Simulation summary

Task: estimate the hybrid DFT (HSE06) result for Hf2TiCoV4Ge4 (space group Amm2) (remark: doubtful: the cell and its end members may not have kept one structure).
Answer: energy of mixing from HfTiV2Ge2 and HfCoV2Ge2 in the I4mm structure 26.44 meV/atom